First-principles data

Ba1 Bi1 Mg2 Sb1 (No. 156)
functional: LDA
lowest Γ-point phonon frequency excluding acoustic modes (imaginary reported as negative): 60.88 cm⁻¹

BeGaAlSe₄ (beryllium gallium aluminum selenide) (No. 82), +0.8% biaxial strain in the (001) plane
functional: HSE06
lowest Γ-point phonon frequency excluding acoustic modes (imaginary reported as negative): 96.14 cm⁻¹

spinel magnesium orthogermanate, +3.6% uniaxial strain along [001]
functional: r²SCAN
lowest Γ-point phonon frequency excluding acoustic modes (imaginary reported as negative): 193.6 cm⁻¹
average lattice thermal conductivity at room temperature: 27.19 W/(m K)
κ_lat ⊥ c at room temperature: 28.46 W/(m K)
κph ∥ c at room temperature: 24.66 W/(m K)
isotopically pure lattice thermal conductivity κ_pure at room temperature, averaged over x, y and z: 28.18 W/(m K)

Mg₂SnZn₂O₅ (magnesium tin zinc oxide) (No. 160)
functional: MACE-MPA-0 (machine-learned potential)
lowest Γ-point phonon frequency excluding acoustic modes (imaginary reported as negative): 26.18 cm⁻¹

intermetallic CoNi₂ (No. 139), +1% biaxial strain in the (001) plane
functional: PBEsol
lowest Γ-point phonon frequency excluding acoustic modes (imaginary reported as negative): 193.9 cm⁻¹

intermetallic CaTiPt₂Ga (No. 119)
functional: HISS
lowest Γ-point phonon frequency excluding acoustic modes (imaginary reported as negative): 97.27 cm⁻¹

Ti₂ZrNi₄Sb₄ (titanium zirconium nickel antimonide) (No. 121)
functional: HSE06
lowest Γ-point phonon frequency excluding acoustic modes (imaginary reported as negative): 102.8 cm⁻¹

intermetallic Sc₂AuGa₃ (No. 156)
functional: PBEsol
lowest Γ-point phonon frequency excluding acoustic modes (imaginary reported as negative): 96.16 cm⁻¹
phonon contribution to the basal-plane electrical resistivity at room temperature: 24.83 micro-ohm cm
300 K lattice-scattering resistivity along c: 69.59 micro-ohm cm
electron-phonon mass enhancement parameter λ: 0.168
300 K electron mean free path: 11.68 nm

Cu₂ZnAl₂Se₅ (copper zinc aluminum selenide) (No. 8)
functional: PBEsol
lowest Γ-point phonon frequency excluding acoustic modes (imaginary reported as negative): 47.22 cm⁻¹

ordered Sr₀.₂₅Ba₀.₇₅S (No. 65)
functional: PBEsol
lowest Γ-point phonon frequency excluding acoustic modes (imaginary reported as negative): 65.77 cm⁻¹
relative permittivity εr (electronic contribution, averaged over directions): 5.012
n∞ (orientational average): 2.239

SrCa₂N₂ (strontium calcium nitride) (No. 164)
functional: SevenNet-0 (machine-learned potential)
lowest Γ-point phonon frequency excluding acoustic modes (imaginary reported as negative): 105.0 cm⁻¹

tetragonal iron disilicide, +2% uniaxial strain along [001], other dimensions held
functional: LDA
lowest Γ-point phonon frequency excluding acoustic modes (imaginary reported as negative): 228.6 cm⁻¹